formula; system; functional; remark; closest bonding distance of adsorbate Si to surface W [Å]
SiH₂Cl₂ adsorption complex on clean W(110); associative (non-dissociative) adsorption at 0.88 nm⁻²; rev-vdW-DF2; at best metastable, as a reacted form is lower in r2SCAN+rVV10; 2.51